Simulation summary

According to HSE06@PBE, chalcopyrite AgGaS2 in I-42d has a calculated lowest direct bandgap of 1.930 eV. Experiment gives it a band gap of 2.73 eV (chalcopyrite, 300 K).
According to PBE, a (010)-oriented surface of orthorhombic Co4Pd in Immm, No. 71 (7.1 Å thin film) has a net spin moment of 1.50 μ_B/atom.
At the r2SCAN level, a (11-20)-oriented surface of trigonal Rb2PdC2 in P-3m1, No. 164 (10.9 Å thin film) (remark: doubtful: it includes the strain energy of another functional's geometry) shows a surface energy per unit area of 0.33 J m⁻².
At the rev-vdW-DF2 level, a freestanding sheet of 3R-niobium disulfide (1 ML) shows a cleavage energy of 0.40 J m⁻².